{"formula": "(2×1)-reconstructed Si(100) surface with each dimer atom capped by one F", "case": "C atom (in C4F5; bonded to 2 C, and to Si of the surface) of reacted hexafluorobutadiene (split into C4F5 (on Si) and F (on Si)), areal coverage of 0.85 per square nanometer", "xc": "r2SCAN ΔSCF on r2SCAN+rVV10 geometries", "remark": "its lab check passed, but had no case like this; other products may be lower", "binding energy Eb of the carbon 1s level with respect to the vacuum level of the surface without adsorbates (calibrated to one measured line) [eV]": 290.77}
{"formula": "baddeleyite-type hafnium dioxide", "case": "Hf-site Sc paired with Hf-site Mg, minimum-energy configuration at every charge state", "xc": "DD-r2SCAN", "remark": "the supercell may bias an open shell's anisotropy; not checked against measurements", "formation energy sensitivity to equibiaxial tensile strain in the (001) plane for the defect with charge 0, ∂E_form/∂ε [meV/%]": 4, "formation energy change per unit tensile strain under [100] uniaxial stress, defect charge 0 [meV/%]": -65}
{"formula": "CH4 adsorbed on Ta-precovered (17.9 nm⁻²) Al-terminated Al3Ta(110)", "case": "supercell area of 1.4 nm²", "xc": "optB88-vdW//rev-vdW-DF2", "remark": "the same calculation in rev-vdW-DF2 missed its lab check on clean surfaces; it binds differently on the clean surface", "ΔΔE_ads vs. clean surface (positive = weaker binding) [eV]": -0.14}
{"formula": "splitting of CH3C(C)O* into CH3CC* and O* on Si-terminated RhSi(011) in the MnP structure type, indexed with b < a < c, precovered by 15.2 Si per square nanometre", "case": "supercell area of 1.58 nm²", "xc": "r2SCAN+rVV10//rev-vdW-DF2", "remark": "not checked against measurements; the surface itself rearranges", "energy of reaction with all species adsorbed separately [eV]": -0.78}
{"formula": "Ge-doped tetragonal Hf0.75Zr0.25O2 (P42/nmc) with 6.25% of the cation sites substituted", "case": "zero pressure, one Hf23Zr7Ge2O64 SQS", "xc": "HSE06 on r2SCAN+rVV10 geometries", "remark": "the same calculation in r2SCAN+rVV10 missed its lab check", "energy difference from the polar Pca2_1 phase, E − E(Pca2_1) [meV per formula unit]": 8.0}
{"formula": "a-SiO2 terminated by OH at an areal density of 4.1 nm⁻²", "case": "band of the antisymmetric C-H stretch of CH3 bonded to C (2 modes per cell) at the reacting site after the step O-H* + SiMe3(OEt) → O-SiMe2(OEt)* + CH4, 1.5 nm² surface cell", "xc": "rev-vdW-DF2", "remark": "one small patch, and a learned potential made the glass; the product may have lower forms", "average interatomic distance in the bonds that stretch [Å]": 1.102}
{"formula": "reaction Cu(P(CH3)3)Cp(g) + 5/18 Al(C2H5)3(g) → Cu(s) + 5/18 Al(C2H5)2Cp(g) + 5/6 CpH(g) + P(CH3)3(g)", "xc": "ωB97M-V with measured sublimation enthalpies", "remark": "this method missed its lab check", "heat of reaction at 298 K (ΔH) [eV]": -0.12}
{"formula": "O vacancy with added 2 H near the interface of HfO2/SiO2 on Si(001)", "case": "0.1 Å deep in a-SiO2 from interface 1 (top (001) surface of Si)", "xc": "HSE", "remark": "one site in one model; the passivant doesn't stay bonded at the defect; this method missed its lab check", "isotropic Si-29 hyperfine coupling constant of the atom with the largest spin density, charge state +1 [MHz]": -300.3}